First-principles data

## LaYNi2 (space group Pm)
DFT-LDA results
N(E) within ~0.4 eV of E_F: 0.791 states/eV per atom

## Pb3SiCl2 (space group C2/m)
r2SCAN meta-GGA results
N(E) within ~0.4 eV of E_F: 0.166 states/eV per atom
frequency of the highest optical mode at Γ in the computed cell: 304.5 cm-1

## trigonal MoNb2Ru9 (space group P-3m1)
HSE06 hybrid DFT results
N(E) within ~0.4 eV of E_F: 0.826 states/eV per atom

## hexagonal LaRh2Zn3 (space group P6/mmm)
r2SCAN meta-GGA results
N(E) within ~0.4 eV of E_F: 0.513 states/eV per atom

## monoclinic AgCu3Rh (space group P2/m)
DFT (PBEsol) results
N(E) within ~0.4 eV of E_F: 0.664 states/eV per atom
frequency of the highest optical mode at Γ in the computed cell: 265.6 cm-1
mixing energy relative to Rh2Cu3 and Ag2Cu3 in the R-3m structure: 89.86 meV per atom

## orthorhombic Cu3Li2Ni3 (space group Fmmm)
DFT-LDA results
N(E) within ~0.4 eV of E_F: 0.837 states/eV per atom

## monoclinic As6Cd2Ge3Mg (space group C2)
HSE06 hybrid DFT results
N(E) within ~0.4 eV of E_F: 0.089 states/eV per atom

## monoclinic InSiSrZn2 (space group C2)
HSE06 hybrid DFT results
N(E) within ~0.4 eV of E_F: 0.191 states/eV per atom
frequency of the highest optical mode at Γ in the computed cell: 318.1 cm-1